DFT results

compound & space group & method & volume [Å³/atom] \\
\hline
V$_{3}$Fe$_{2}$RuSb$_{3}$ (vanadium iron ruthenium antimonide) & Imm2, No. 44 & r2SCAN+rVV10 & 16.9 \\